PBE+U gives CrRuO4 (space group P2/c) a density of 5.80 g/cm³. DFT (r2SCAN) predicts that Li2CaMgN2 (space group I-42d) has a density of 2.44 g/cm³, an energy above competing phases of 49 meV/atom and a cohesive energy of 3.48 eV/atom. r2SCAN+U gives Cr2Si2O7 (space group C2/m) a density of 3.92 g/cm³ and an energy above competing phases of 86 meV/atom. DFT (r2SCAN) predicts that TaRe3 (space group Fm-3m) has a density of 19.85 g/cm³, a cohesive energy of 7.70 eV/atom and a states at Fermi level of 0.87 per eV per atom. In the lab, TaRe3 (I-43m) shows a density of 19.3 g/cm³ (approximate).